formula & system & method & remark & molecular ΔE$_{ads}$ (negative for binding) [eV] \\
\hline
dried a-SiO$_2$ with strained, exposed Si sites and 1.4 free OH/nm² & methylsilane adsorbed, 1.45 nm² supercell & rev-vdW-DF2//r2SCAN+rVV10 & not checked against measurements; one patch of a glass that a learned potential made; the slab has a lower form & -0.38 \\